Computed values

formula  case  method  remark  Fe 2p3/2 core ionization energy (vacuum-level reference, calibrated using one measured peak) [eV]
gaseous bis(cyclopentadienyl)iron (FeCp2)  Fe atom (bonded to 10 C), in the isolated-molecule limit  PBEsol ΔSCF on r²SCAN+rVV10 geometries  its calibration, in a metal, may not carry over; less sure for a transition metal in a compound  713.26